Simulation summary

[r2SCAN] RbScGaF7 (space group Amm2), +2.4% uniaxial strain along [001]: strain energy E_s = 1.931 meV atom⁻¹, axial stress under uniaxial loading (tensile positive) = 2.247 GPa
[PET-OMAD-S (machine-learned potential)] Sc4Sb3Se (space group #65), +1% biaxial strain in the (001) plane, other dimensions held: strain energy E_s = 2.348 meV atom⁻¹, average in-plane stress (tensile positive) = 1.569 GPa
[PET-MAD-S 1.6 (machine-learned potential)] Mg2In4AlZnSn4 (space group #23), -0.5% biaxial strain in the (010) plane: strain energy E_s = 0.179 meV atom⁻¹, average in-plane stress (tensile positive) = -0.241 GPa
[SevenNet-l3i5 (machine-learned potential)] RuCo2Ni2Si10 (space group #160), -1.2% uniaxial strain along [0001]: strain energy E_s = 0.544 meV atom⁻¹, axial stress under uniaxial loading (tensile positive) = -1.084 GPa
[PBEsol] Cu2HgSnSe2S2 (space group #42), +1.6% biaxial strain in the (001) plane, other dimensions held: strain energy E_s = 4.677 meV atom⁻¹, average in-plane stress (tensile positive) = 2.155 GPa
[PET-OMAD-S (machine-learned potential)] Pd8TeS (space group #81), +1.5% shear strain between [110] and [001]: strain energy E_s = 0.416 meV atom⁻¹, τ = 0.519 GPa
[rev-vdW-DF2] Bi3SbSeTe5 (space group #160), +3% biaxial strain in the (0001) plane, other dimensions held: strain energy E_s = 15.82 meV atom⁻¹, average in-plane stress (tensile positive) = 2.392 GPa
[MACE-MPA-0 (machine-learned potential)] Ru4Cu (space group #87), +5.4% shear strain between [100] and [001]: strain energy E_s = 20.70 meV atom⁻¹, τ = 8.966 GPa
[PET-OMat-S (machine-learned potential)] Hf2CrMn3 (space group #166), +2.4% biaxial strain in the (10-10) plane: strain energy E_s = 12.19 meV atom⁻¹, average in-plane stress (tensile positive) = 5.489 GPa
[PET-OMat-S (machine-learned potential)] BaCuZn2 (space group #63), -0.75% uniaxial strain along [100]: strain energy E_s = 0.173 meV atom⁻¹, axial stress under uniaxial loading (tensile positive) = -0.314 GPa
[r2SCAN] BaCaRh4In2 (space group P2/m), +3.6% biaxial strain in the (001) plane, other dimensions held (remark: doubtful): strain energy E_s = 27.52 meV atom⁻¹
[PET-MAD-S 1.6 (machine-learned potential)] GeSiCSn (space group #24), +1% uniaxial strain along [010]: strain energy E_s = 0.890 meV atom⁻¹, axial stress under uniaxial loading (tensile positive) = 1.522 GPa
[PBEsol] WMoO6 (space group #160), -0.5% biaxial strain in the (0001) plane: strain energy E_s = 0.553 meV atom⁻¹, average in-plane stress (tensile positive) = -1.162 GPa
[CHGNet 0.3.0 (machine-learned potential)] Pb2Mg6Se4Te3S (space group Fmm2), -3% biaxial strain in the (001) plane, other dimensions held: strain energy E_s = 12.25 meV atom⁻¹, average in-plane stress (tensile positive) = -2.039 GPa
[SCAN] MgPbSSe (space group #187), +1.6% biaxial strain in the (0001) plane: strain energy E_s = 4.132 meV atom⁻¹, average in-plane stress (tensile positive) = 1.770 GPa
[GFN1-xTB (tight binding)] InGaP2 (space group #156), +1.5% biaxial strain in the (0001) plane, other dimensions held: strain energy E_s = 5.327 meV atom⁻¹, average in-plane stress (tensile positive) = 2.297 GPa
[GFN1-xTB (tight binding)] germanium-III, +3% biaxial strain in the (100) plane, other dimensions held: strain energy E_s = 15.86 meV atom⁻¹, average in-plane stress (tensile positive) = 3.492 GPa
[PBEsol] wurtzite MgSe (space group P63mc), -0.75% uniaxial strain along [1-100]: strain energy E_s = 0.193 meV atom⁻¹, axial stress under uniaxial loading (tensile positive) = -0.299 GPa
[r2SCAN] Ru3AlCo3 (space group R3m), -1.2% uniaxial strain along [0001] (remark: not the ground state; doubtful): strain energy E_s = 2.273 meV atom⁻¹, axial stress under uniaxial loading (tensile positive) = -4.422 GPa
[r2SCAN] Hg3MgS4 (space group #38), +2.4% shear strain between [001] and [010]: strain energy E_s = 1.081 meV atom⁻¹, τ = 0.572 GPa
[PET-OMat-S (machine-learned potential)] Ag4Co (space group #72), -0.75% uniaxial strain along [100]: strain energy E_s = 0.151 meV atom⁻¹, axial stress under uniaxial loading (tensile positive) = -0.376 GPa
[r²SCAN+SOC] Mg3Pd4Ga2 (space group #164), +2.4% biaxial strain in the (0001) plane (remark: doubtful): strain energy E_s = 12.23 meV atom⁻¹
[vdW-DF-cx] KLaSn2O6 (space group #123), +2.4% uniaxial strain along [100], other dimensions held: strain energy E_s = 6.691 meV atom⁻¹, axial stress under uniaxial loading (tensile positive) = 6.248 GPa
[EAM (force field)] Fe3Co4Ni5 (space group #25), +1.5% biaxial strain in the (001) plane: strain energy E_s = 1.630 meV atom⁻¹, average in-plane stress (tensile positive) = 1.450 GPa